Calculated properties

We ran DFT (r2SCAN) on Rb2SiBrI5 in I4mm, #107 (remark: doubtful) and found that its orientationally averaged effective hole mass (harmonic average) is 0.861 m_0. We ran DFT (LDA) on titanium orthosilicate in P63mc, #186 (remark: doubtful) and found that its orientationally averaged effective hole mass (harmonic average) is 1.745 m_0.